Simulation summary

formula & space group & case & lab value & functional & result \\
\hline
Al₄Bi₃GaO₁₂ & R3 & - & - & PBEsol & density 7.822 g/cm³; mean distance to the nearest neighbour 1.968 Å; lattice constant a 5.255 Å; lattice constant c 26.54 Å; mean distance from the Bi site to its 6 nearest neighbours 2.386 Å \\
Pt4B3 & C2/c & - & - & PET-OMat-S (machine-learned potential) & shear modulus (Hill average) 59.19 GPa; Young's modulus (Hill average) 161.8 GPa; Poisson's ratio (Hill average) 0.367; longitudinal speed of sound in a polycrystal 4.234 km/s; transverse speed of sound in a polycrystal 1.941 km/s; elastic Debye temperature 282.3 K \\
CoFeSn₂ & P2/m & - & - & MACE-MPA-0 (machine-learned potential) & volume 17 Å³ per atom \\
ordered Ga₀.₅Al₀.₅P & Pmc2₁ & shear strain of +1.12% between the [010] and [001] directions & - & MACE-MPA-0 (machine-learned potential) & energy relative to the unstrained cell 0.296 meV/atom; shear stress 0.403 GPa \\
HfO₈Ti₂V & P2 & - & - & PBE & net magnetic moment 0.1 μB per atom \\
CuBr2 & C2/m & at 3 GPa & - & PBE & density of states within about 0.2 eV of the Fermi level 0.829 states/eV per atom; mean Fermi velocity 3.044 10⁵ m/s \\
ReO3-type O₃W & - & +0.8% biaxial strain parallel to (110) & unstrained O3W (P21/c): smallest direct gap 3.5 eV (direct optical gap, photoelectrochemical) & GW (G0W0@PBE) & theoretical smallest direct gap 2.255 eV \\
AgCu₂Sn & P6̄m2 & +0.8% biaxial strain parallel to (0001) & - & r2SCAN & strain normal to the (0001) plane -0.710 % \\